Calculated properties

Q: What does revTPSS give for Pd6Si2Ge (P-62m)?
A: The calculated E_gap is 0.00 eV.

Task: estimate the PBEsol result for GaAlB₂N₄ (Cm, No. 8) (Cm ordered phase, 46% dissimilar pairs).
Answer: V/N 8.4 Å3/atom

Q: What does PBEsol give for h-MgO (P6₃/mmc, No. 194) (at a pressure of 16 GPa)?
A: The lattice parameter a is 3.375 Å, the c is 4.067 Å, the density is 3.337 g/cm³, the average nearest-neighbour interatomic distance is 1.948 Å, the minimum distance from O to its nearest neighbors is 1.948 Å and the largest O–ligand distance in the first coordination shell is 2.033 Å.
In experiments on MgO (magnesia, Fm-3m) at ambient pressure, the density is 3.58 g/cm³.

Task: estimate the r2SCAN result for LuAgSn (P6̄2m, No. 189) (using the ScAgSn cell parameters).
Answer: average nearest-neighbour interatomic distance 2.847 Å and average Lu-site bond length (15 nearest neighbors) 3.334 Å